Calculated properties

Calculations on ZrMoP (112̄1) (P6̄2m) with RPBE (remark: on the ZrP side of (11−21), nearest to Mo) yield a DFT-RPBE N₂ dissociation barrier starting from the gas-phase molecule of 0.07 eV and a dissociative chemisorption energy of N₂ with fragments on neighbouring sites at the RPBE level of -2.16 eV.